Task: estimate the r2SCAN molecular dynamics result for the recoil ejection of Cl from the surface of H-terminated Si(110) (one H per surface Si) after addition of 2.4 HCl per nm² (Cl coordinated to 1 Si of the surface, topmost atom 1.01 Å higher, Cl kicked straight out along the normal, lateral cell area 1.25 nm², 0 K) (remark: this method missed its lab check on differences between elements' cohesive energies; from the kinematics of one elastic head-on hit from behind, so not a sputtering threshold).
Answer: lowest helium ion kinetic energy that can impart the threshold recoil 24.9 eV, lowest neon ion kinetic energy that can impart the threshold recoil 9.81 eV, lowest argon ion kinetic energy that can impart the threshold recoil 9.11 eV, lowest krypton ion kinetic energy that can impart the threshold recoil 10.9 eV, lowest xenon ion kinetic energy that can impart the threshold recoil 13.5 eV and electron energy Ee required to produce the threshold recoil in a head-on elastic collision 130 keV